1. Sr₃N₂Te in P2₁/c, no. 14: r2SCAN calculated band gap 0.00 eV
2. CaBeF₄ in Cmcm, no. 63: r2SCAN volume 11.9 Å³ per atom